Crystal  Case  Theory  Remark  ε(+2/0) − E$_{VBM}$ (monolayer WS$_{2}$) [eV]
an O vacancy with 2 La in place of 2 Hf beside it near the interface of amorphous HfO2 on monolayer WS2  1.1 Å into the amorphous HfO2 from interface 1  TASK  one site in one model; one charge is only metastable; a nearby site is lower; a lower state of another sort isn't counted; involves a charge at which the stack's own anions bond to each other; the same calculation in HSE06 missed its lab check  -0.15